We ran r2SCAN+rVV10 shifted to the HSE06 gap on BaTeSe in C2 and found that its coefficient of direct absorption for 589 nm light is 41 per μm.
When Sb vacancy in GaAlSb2 in I-42d is calculated with DD-RSH-CAM (remark: further charges may be stable), the donor level (+/0) above E$_{v}$ is 0.57 eV, the donor level (+/0) below E$_{c}$ is 0.89 eV, the acceptor level (0/-) above E$_{v}$ is 0.65 eV, the acceptor level (0/-) below E$_{c}$ is 0.82 eV, the transition level (-/3-) above E$_{v}$ is 0.82 eV and the transition level (-/3-) below E$_{c}$ is 0.64 eV.
When the interface between TiN(001) and CuAl2-structured Ta$_{2}$B(101) is calculated with r2SCAN+rVV10, the ideal work of separation is 3.47 J m-2, the work of adhesion (lesser of the work of separation and twice the metal surface energy) is 3.04 J m-2 and the equilibrium contact angle is 0 deg.
When the point defect v$_{Te}$ in Sb$_{2}$OTe$_{2}$ in C2/m (Wyck. 4i, x/a = 0.35, y/b = 0, z/c = 0.41) is calculated with DD-RSH-CAM (remark: further charges may be stable), the double donor level (2+/+) above E$_{v}$ is 0.16 eV and the double donor level (2+/+) below E$_{c}$ is 0.19 eV.
When the 197Au Mössbauer spectrum of ScNiRhAu in Pmmm is calculated with r2SCAN, the Mössbauer quadrupole splitting of gold is 1.40 mm/s, the V$_{zz}$(Au) is 12.3 ×10²¹ V/m² and the η of the EFG at Au is 0.68.
When electrons in CaIrIn4 in Pmma is calculated with r2SCAN + spin-orbit coupling (remark: The undoped crystal's own electrons and holes change the coefficient by 10 μV/K or more up to 10²¹ per cm³ at 300 K, up to 10²¹ at 600 K and up to 10²¹ at 900 K, and the second set's often at heavier doping and lower temperature too. Those values, of which some even have their sign reversed, hang on the overlap, and on giving electrons and holes the same relaxation time. HSE06 gives these bands no gap), the S at carrier concentration 1e+18 cm⁻³ and T = 300 K is 1 uV/K, the S at carrier concentration 1e+19 cm⁻³ and T = 300 K is 1 uV/K and the S at carrier concentration 1e+21 cm⁻³ and T = 300 K is 4 uV/K.
We ran r2SCAN+rVV10 on AgAuAl$_{2}$Te$_{4}$ in I$\bar{4}$ and found that its V$_{zz}$(Au) is 4.44 ×10²¹ V/m², its η of the EFG at Au is 0.00, its magnitude of the Au quadrupole coupling constant is 58.8 MHz and its max. NQR freq. (Au) is 29.4 MHz.
When Ti$_{4}$MnRh in P4/mmm is calculated with r2SCAN + spin-orbit coupling, the anisotropy constant K is -0.074 MJ/m³ and the E$_{MAE}$ is -0.042 meV per magnetic atom.
We ran r2SCAN on the point defect v$_{In}^{0}$ in ordered In$_{0.75}$Al$_{0.25}$N in Cm (2a position, fractional coordinates 0, 0, 0, indium-rich environment) and found that its unrelaxed defect formation energy is 6.64 eV.
We ran r2SCAN on MgIn4Ga in Pmmm and found that its distance to the convex hull is 58 meV per atom.
When K$_{4}$RhO$_{4}$ in C2/m is calculated with r2SCAN + spin-orbit coupling, the orbital moment μ$_{L}$ of Rh for spins parallel to [−0.89 −0.01 1] is 0.000 Bohr magnetons, the orbital moment μ$_{L}$ of O for spins parallel to [−0.89 −0.01 1] is 0.010 Bohr magnetons, the orbital moment μ$_{L}$ of Rh for spins parallel to [0.57 −0.12 1] is 0.086 Bohr magnetons and the orbital moment μ$_{L}$ of O for spins parallel to [0.57 −0.12 1] is 0.001 Bohr magnetons.
We ran r2SCAN+rVV10 on Cu$_{2}$ZnSnTe$_{2}$Se$_{2}$ in Fmm2 and found that its rms displacement of Sn along the a axis at 298 K is 0.107 Å, its square root of the b-axis mean-square displacement of Sn at 298 K is 0.103 Å, its rms displacement of Sn along c at 298 K is 0.102 Å, its rms displacement of Te along the a axis at 298 K is 0.112 Å, its square root of the b-axis mean-square displacement of Te at 298 K is 0.103 Å and its rms displacement of Te along c at 298 K is 0.103 Å.
When Fe3NiIr4 in I4/mmm is calculated with r2SCAN, the magnitude of the Ir quadrupole coupling constant is 223 MHz and the max. NQR freq. (Ir) is 114 MHz.
When HoVO$_{3}$ in P2$_{1}$/c is calculated with r2SCAN+U, the shear modulus of elasticity is 96.2 GPa, the Young modulus is 250 GPa, the Poisson's coefficient ν is 0.30, the ρ is 7.90 g/cc, the K is 203 GPa and the universal elastic anisotropy index is 0.15.
We ran r2SCAN on TaVPd$_{6}$ in P4/mmm and found that its average net Bader charge per Ta atom is 1.62 e, its average net Bader charge per V atom is 1.20 e and its average net Bader charge per Pd atom is -0.47 e.
We ran r2SCAN on Rb$_{4}$CuSi$_{2}$O$_{7}$ in P$\bar{1}$ (calculated at 300 K) and found that its κ$_{lat}$ (a axis) is 1.1 W m⁻¹ K⁻¹ and its κ$_{lat}$ (c axis) is 0.95 W m⁻¹ K⁻¹.